Computed values

| Compound | Theory | Interface energy [J/m²] |
|---|---|---|
| Ti3SiC2 on GaP(001) | r2SCAN | -0.881 |
| α-FeSi2 contact to Ge (111) | r2SCAN | 1.75 |